formula & space group & case & method & defect formation enthalpy ΔH$_{f}$ [eV] \\
\hline
hexagonal CuPSr & P6$_{3}$/mmc & neutral Cu-site vacancy (VCu), vs. pure elements, 24 atoms/cell & PET-OMat-S (machine-learned potential) & 0.60 \\